DFT results

formula & space group & case & theory & remark & result \\
\hline
hexagonal SiC & P6₃mc & cleavage along a (0001) plane decorated with H interstitials, 4H stacking, 2 H per primitive (1×1) surface cell (24.4 per nm²), neutral supercell, separated between atomic planes initially 1.89 Å apart, one half ending in Si and the other in C & r2SCAN meta-GGA & the guests by themselves already part the crystal & cleavage stress σ at an opening of 2.2 Å (unrelaxed) 0.14 GPa \\
cubic Ge & Fd-3m & cleavage along a (111) plane decorated with H interstitials, 7.16 H atoms/nm² (1 per primitive in-plane cell), charge-neutral supercell, cleaved between atomic layers 2.46 Å apart & r2SCAN meta-GGA & the electronic state may change as the cut opens; the guests' form in the crystal is probably only metastable & cleavage stress σ at an opening of 2.2 Å (unrelaxed) 0.36 GPa \\
cubic NbC (niobium carbide) & Fm-3m & brittle cleavage parallel to the (110) crystallographic plane, separated between two adjacent mixed Nb–C layers, originally 1.58 Å apart & r2SCAN meta-GGA & r2SCAN probably overstates the clean faces' magnetism & cleavage stress σ at an opening of 1.4 Å (unrelaxed) 26.2 GPa; cleavage stress σ at an opening of 1.9 Å (unrelaxed) 14.7 GPa; cleavage stress σ at an opening of 2.6 Å (unrelaxed) 6.29 GPa; cleavage stress σ at an opening of 3.6 Å (unrelaxed) 1.83 GPa \\
cubic Ru-Al compound RuAl & Pm-3m & brittle cleavage parallel to the (100) crystallographic plane, split across an interplanar gap of 1.49 Å, exposing ruthenium on one face and aluminum on the opposite face & r2SCAN meta-GGA & r2SCAN probably overstates the clean faces' magnetism & cleavage stress σ at an opening of 1.05 Å (unrelaxed) 31.3 GPa; cleavage stress σ at an opening of 1.4 Å (unrelaxed) 22.8 GPa; cleavage stress σ at an opening of 1.9 Å (unrelaxed) 13.6 GPa; cleavage stress σ at an opening of 2.6 Å (unrelaxed) 6.17 GPa; cleavage stress σ at an opening of 3.6 Å (unrelaxed) 2.02 GPa \\
cubic Au & Fm-3m & cleavage along a (111) plane doped with In at Au sites, Γ_In = 3.39 nm⁻² (1 per 4 primitive 2D cells), cell charge q = 0, cleaved between atomic planes spaced by 2.38 Å & r2SCAN meta-GGA & - & cleavage stress σ at an opening of 0.25 Å (unrelaxed) 9.05 GPa; cleavage stress σ at an opening of 0.45 Å (unrelaxed) 10.5 GPa; cleavage stress σ at an opening of 0.65 Å (unrelaxed) 9.91 GPa; cleavage stress σ at an opening of 0.9 Å (unrelaxed) 8.36 GPa; cleavage stress σ at an opening of 1.4 Å (unrelaxed) 5.23 GPa; cleavage stress σ at an opening of 2.2 Å (unrelaxed) 2.02 GPa \\
hexagonal Co & P6₃/mmc & cleavage along a (0001) plane doped with Ti at Co sites, Γ_Ti = 4.78 nm⁻² (1 per 4 primitive 2D cells), cell charge q = 0, cleaved between atomic planes spaced by 1.98 Å & DFT (PBEsol) & - & cleavage stress σ at an opening of 2.2 Å (unrelaxed) 6.79 GPa \\
cubic Al & Fm-3m & cleavage along a (111) plane doped with Os at Al sites, Γ_Os = 3.63 nm⁻² (1 per 4 primitive 2D cells), cell charge q = 0, cleaved between atomic planes spaced by 2.30 Å & r2SCAN meta-GGA & - & cleavage stress σ at an opening of 2.2 Å (unrelaxed) 2.96 GPa \\
Nb & Im-3m & cleavage on the (110) plane, cut between atomic planes 2.34 Å apart & r2SCAN meta-GGA & - & cleavage stress σ at an opening of 1.4 Å (unrelaxed) 18.8 GPa; cleavage stress σ at an opening of 1.9 Å (unrelaxed) 11.9 GPa; cleavage stress σ at an opening of 2.6 Å (unrelaxed) 5.32 GPa; cleavage stress σ at an opening of 3.6 Å (unrelaxed) 1.50 GPa \\
cubic Ir & Fm-3m & brittle cleavage parallel to the (111) crystallographic plane, bulk interplanar distance at the cut d = 2.22 Å & r2SCAN meta-GGA & - & cleavage stress σ at an opening of 0.15 Å (unrelaxed) 27.5 GPa; cleavage stress σ at an opening of 0.3 Å (unrelaxed) 39.9 GPa; cleavage stress σ at an opening of 0.45 Å (unrelaxed) 42.8 GPa; cleavage stress σ at an opening of 0.6 Å (unrelaxed) 40.4 GPa; cleavage stress σ at an opening of 0.8 Å (unrelaxed) 33.7 GPa; cleavage stress σ at an opening of 1.05 Å (unrelaxed) 24.9 GPa \\
monoclinic HfO₂ (hafnium oxide) & P2₁/c & brittle cleavage parallel to the (001) crystallographic plane, baddeleyite polymorph, lattice parameters a < b < c, monoclinic angle 100°, split between atomic planes spaced by 0.21 Å to give two oxygen-terminated surfaces & r2SCAN meta-GGA & - & cleavage stress σ at an opening of 1.05 Å (unrelaxed) 25.3 GPa; cleavage stress σ at an opening of 1.4 Å (unrelaxed) 16.1 GPa; cleavage stress σ at an opening of 1.9 Å (unrelaxed) 7.78 GPa; cleavage stress σ at an opening of 2.6 Å (unrelaxed) 2.75 GPa; cleavage stress σ at an opening of 3.6 Å (unrelaxed) 0.63 GPa \\
tetragonal WSi₂ (tungsten silicide) & I4/mmm & brittle cleavage parallel to the (112) crystallographic plane, C11b-type, Si/Si cleavage, interplanar distance 0.67 Å at the cut & r2SCAN meta-GGA & - & cleavage stress σ at an opening of 1.05 Å (unrelaxed) 36.4 GPa; cleavage stress σ at an opening of 1.4 Å (unrelaxed) 20.4 GPa; cleavage stress σ at an opening of 1.9 Å (unrelaxed) 7.16 GPa; cleavage stress σ at an opening of 2.6 Å (unrelaxed) 2.35 GPa; cleavage stress σ at an opening of 3.6 Å (unrelaxed) 0.76 GPa \\
MgF2 & P42/mnm & cleavage on the (100) plane, rutile-type structure, cut between atomic planes 0.49 Å apart, with F outermost on both sides & r2SCAN meta-GGA & - & cleavage stress σ at an opening of 0.15 Å (unrelaxed) 9.87 GPa; cleavage stress σ at an opening of 0.3 Å (unrelaxed) 14.9 GPa; cleavage stress σ at an opening of 0.45 Å (unrelaxed) 16.7 GPa; cleavage stress σ at an opening of 0.49 Å (unrelaxed) 16.7 GPa; cleavage stress σ at an opening of 0.6 Å (unrelaxed) 16.4 GPa; cleavage stress σ at an opening of 0.8 Å (unrelaxed) 14.5 GPa \\
Mo & Im-3m & cleavage on the (110) plane, cut between atomic planes 2.23 Å apart & r2SCAN meta-GGA & - & cleavage stress σ at an opening of 1.4 Å (unrelaxed) 23.6 GPa; cleavage stress σ at an opening of 1.9 Å (unrelaxed) 13.3 GPa; cleavage stress σ at an opening of 2.6 Å (unrelaxed) 5.27 GPa; cleavage stress σ at an opening of 3.6 Å (unrelaxed) 1.31 GPa \\
cubic Fe & Im-3m & cleavage along a (110) plane doped with Sb at Fe sites, Γ_Sb = 4.55 nm⁻² (1 per 4 primitive 2D cells), cell charge q = 0, cleaved between atomic planes spaced by 1.97 Å & DFT (PBEsol) & - & cleavage stress σ at an opening of 2.2 Å (unrelaxed) 5.40 GPa \\